Calculated properties

learned potential, on a structure that it relaxed and DFT didn't run on NaCaNi2Ti8N12(1 0 0) slab (C2/m, No. 12) finished: MLIP adsorption energy of O (MLIP-relaxed structure, no DFT relaxation) = 1.33 eV